Calculated properties

crystal & space group & functional & remark & result \\
\hline
Ag2PbHgBr6 & R3 & DFT-HSE06 & - & calculated lowest direct bandgap 2.68 eV; calculated band gap including spin-orbit coupling 2.26 eV; calculated lowest direct energy gap with spin–orbit effects 2.54 eV \\
anti-K2NiF4-type Ba$_{4}$Sb$_{2}$O & - & DFT-HSE06 & - & calculated lowest direct bandgap 1.16 eV; calculated band gap including spin-orbit coupling 0.95 eV; calculated lowest direct energy gap with spin–orbit effects 0.95 eV \\
RbNiVO$_{4}$ & R-3, #148 & DFT-HSE06 & - & calculated lowest direct bandgap 4.17 eV \\
C$_{9}$H$_{16}$N$_{2}$O$_{3}$ & P-1, #2 & DFT-HSE06 & - & calculated lowest direct bandgap 5.44 eV; calculated band gap including spin-orbit coupling 5.44 eV \\
Cr2P5O15 & P2/c & DFT-HSE06 & - & calculated lowest direct bandgap 0.66 eV \\
NaGaSbH & P3m1, #156 & DFT-HSE06 & - & calculated lowest direct bandgap 1.79 eV; calculated band gap including spin-orbit coupling 1.20 eV; calculated lowest direct energy gap with spin–orbit effects 1.57 eV \\
CaNi2(VO)2(PO4)4 & Pmc21 & DFT-HSE06 & - & calculated lowest direct bandgap 2.32 eV \\
C5H6N4OS & C2/c & DFT-HSE06 & - & calculated lowest direct bandgap 3.40 eV; calculated band gap including spin-orbit coupling 3.32 eV \\
C12H11BrO2 & P21 & DFT-HSE06 & - & calculated lowest direct bandgap 4.37 eV; calculated band gap including spin-orbit coupling 4.32 eV \\
Ba$_{2}$HCl$_{2}$F & P4/nmm, #129 & DFT-r2SCAN & - & calculated lowest direct bandgap 4.25 eV \\
K$_{3}$NdPm$_{2}$Te$_{6}$ & C2/m, #12 & DFT-HSE06 & 4f levels left out & calculated lowest direct bandgap 2.45 eV; calculated band gap including spin-orbit coupling 1.57 eV; calculated lowest direct energy gap with spin–orbit effects 2.33 eV \\
CuGePS & R3m & DFT-HSE06 & - & calculated lowest direct bandgap 0.70 eV; calculated band gap including spin-orbit coupling 0.63 eV; calculated lowest direct energy gap with spin–orbit effects 0.69 eV \\
Co$_{2}$GeF$_{8}$ & P-1, #2 & DFT-HSE06 & - & calculated lowest direct bandgap 5.02 eV \\
Sr6Bi2AsI3 & C2/m & r2SCAN+rVV10 & - & calculated lowest direct bandgap 1.53 eV; calculated band gap including spin-orbit coupling 1.01 eV \\
Ni$_{3}$V$_{2}$S$_{8}$ & Pbam, #55 & DFT-HSE06 & - & calculated lowest direct bandgap 0.92 eV; calculated band gap including spin-orbit coupling 0.83 eV \\
HeZn$_{6}$O$_{6}$ & Pm-3, #200 & DFT-HSE06 & - & calculated lowest direct bandgap 3.06 eV; calculated band gap including spin-orbit coupling 3.04 eV \\